Simulation summary

- hydroxylated monoclinic HfO2(-111), with 2.3 terminal OH, 2.3 bridging OH and 2.3 H2O per nm², surface Hf atom (bonded to 7 O, and to F of the adsorbate; 2.4 Å below the adsorbate-free surface's top heavy atom) beside intact adsorbed MoF6, coverage 0.76 per nm²: r2SCAN ΔSCF on r2SCAN+rVV10 geometries (remark: its lab check passed, but had no case like this; a bond of the surface opens; less sure for a transition metal in a compound) Hf 4f7/2 CLS relative to the substrate component 0.52 eV, Hf 4f7/2 CLS in the initial-state approximation, relative to the substrate peak 0.44 eV, final-state contribution to the Hf 4f7/2 core-level shift relative to the substrate peak 0.08 eV